compound & system & functional & remark & base-10 logarithm of the binding constant K at 25 °C \\
\hline
aqueous-phase ligand exchange equilibrium [Fe(H$_2$O)$_6$]³⁺ + C$_3$H$_4$N$_2$ ⇄ [Fe(C$_3$H$_4$N$_2$)(H$_2$O)$_5$]³⁺ + H$_2$O & ligand, in any protonation state: pyrazole & PBE0-D3(BJ)/SMD//B3LYP-D4 with no outer waters & the same calculation in ωB97M-V/SMD missed its lab check; the method's mean absolute error on like measurements is 8.8 log units & 4.4 \\